Compound, Space group, Case, Functional, Remark, Result
Ir2Ta, I4_1/amd, -, PET-OMat-S (machine-learned potential), -, K_0 290 GPa
CrN, P6_3/mmc, -, PBEsol, -, theoretical bandgap 0.00 eV
Cd3Zn2S2Te3, R3m, "(11-20) surface, 4.3 Å film", LDA, doubtful: it includes the strain energy of another functional's geometry, γ_surf 0.26 J/m^2
ZnHg2S3, C2, "Ga_Hg, with 12.5% gallium", r²SCAN+D3(BJ), -, "a 6.434 Å; cell parameter along the b axis 4.338 Å; lattice parameter c 9.406 Å; doped-site bond distance d_avg, averaged over the 2 nearest neighbours 2.300 Å; relative change in volume per atom -0.737 %"
Si5Ge2Sn3, Imm2, -, PBEsol, -, DOS within ~0.4 eV of E_F 0.070 states/eV per atom
LaAl2Si2, I4/mmm, "neutral Al vacancy, 45-atom cell, from the pure elements", r2SCAN, doubtful, formation energy E_f -0.14 eV
SrAl, R-3m, "(11-20) surface, 6.7 Å film", r²SCAN+rVV10, -, γ_surf 0.77 J/m^2
Pd2NiSb6, P-31m, "(10-10) surface, 11.4 Å film", PBEsol+DMFT, -, largest persistent d-electron local moment in the paramagnet 0.040 μB; largest instantaneous d-electron local moment 0.982 μB; QP mass enhancement 1.031
BiSnAuNi, P3m1, -, PBEsol, -, K_0 100 GPa
Cr9Mo4, R-3m, -, r²SCAN-L, doubtful: it includes the strain energy of another functional's geometry, heat of formation 0.16 eV/atom
chalcopyrite AlAgSe2, -, -, WC, doubtful: it includes the strain energy of another functional's geometry, heat of formation -0.57 eV/atom
Cu5Ni6Ta, P2/m, "(001) face, film thickness 12.2 Å", HSEsol, doubtful: it includes the strain energy of another functional's geometry, γ_surf 1.80 J/m^2